Calculations on a pair made of a W-for-Hf substitution and an O vacancy (W(Hf)–V(O)) in monoclinic hafnium dioxide (charge 0, spin 1, on the O site with 4 Hf at a mean 2.20 Å, about C1 symmetry) with DD-PBE0 on HSE06 geometries yield a spin population summed over all Hf atoms of 0.01 electrons, a spin population summed over all O atoms of 0.40 electrons and a spin population summed over all W atoms of 1.59 electrons.